DFT results

oxidation of SiH(GeH$_3$)(OH)-H (a cluster analogue of SiGe) at its Si-H bond by ethaneperoxoic acid in aqueous media, extra explicit H2O: 3, etchant: 1 mol/L, reaction type: multistep oxidation / ωB97M-V/C-PCM//B3LYP-D4 (remark: this method missed its lab check) / Gibbs energy of activation at 25 °C taken as the largest increase from the reactants or any preceding minimum 108.9 kJ mol⁻¹ / log10 of the Eyring rate constant per bond (s⁻¹) at 25 °C and 1 M etchant -6.3
HfSiO$_4$ (space group I4$_1$/amd, No. 141), vacancy–lanthanum defect pair (Va$_{\mathrm{O}}$–La$_{\mathrm{Hf}}$), charge +2, spin 1/2, about C1 symmetry, nucleus: O with 1 Si at 1.64 Å and 2 Hf at 2.11 to 2.26 Å, 2.68 Å from the atom with the most spin / DD-PBE0 on HSE06 geometries (remark: the defect's images may have set the spin's place) / ¹⁷O hyperfine coupling (A$_{xx}$ + A$_{yy}$ + A$_{zz}$)/3 -5.63 MHz / ¹⁷O dipolar hyperfine coupling T (A∥ = a$_{iso}$ + 2T) -2.35 MHz / e²qQ/h for ¹⁷O 3.34 MHz / Voronoi spin population of the atom 0.011 electrons
4H-SiC, carbon–sulfur defect pair (C$_{\mathrm{i}}$–S$_{\mathrm{C}}$), 4H polytype, charge +1, spin 1/2, on the hexagonal site of C, about C1 symmetry, nucleus: Si with 4 C at 1.86 to 1.89 Å, 2.25 Å from the atom with the most spin / PBEsol on HSE06 geometries / Voronoi spin population of the atom 0.032 electrons
gas-phase abstraction Co(Me-amd)2 + OH → Co(CH3NC(CH3)NCH2)(Me-amd) + H2O, Me-amd: N,N'-dimethylacetamidinate / ωB97X-D3(BJ) (remark: spin-contaminated) / Hirshfeld charge of Co in the first product 0.28 e